When Pt6AlGe in I-42m is calculated with PBEsol, the formation energy is -0.53 eV per atom. When Cr3Si-type Nb3Si is calculated with r2SCAN+rVV10, the formation energy is -0.42 eV per atom. We ran vdW-DF-cx on CaB2SiO6 in R-3 (remark: doubtful: it includes the strain energy of another functional's geometry) and found that its formation energy is -2.94 eV per atom. When MgAu5 in P-62m is calculated with r²SCAN, the formation energy is -0.26 eV per atom.